DFT results

With r2SCAN+rVV10, we obtain for the reaction Hf(NEtMe)4 → Hf(NEtMe)3* + NEtMe* (with further changes of bonds; Hf(NEtMe)4 = tetrakis(ethylmethylamido)hafnium) on hydroxylated monoclinic HfO2(-111), with 2.3 terminal OH and 2.3 bridging OH per nm² (1.31 nm² cell) (remark: not checked against measurements; other bonds change too) a ΔE, separated reactants → adsorbed products, annealed surface of -3.26 eV.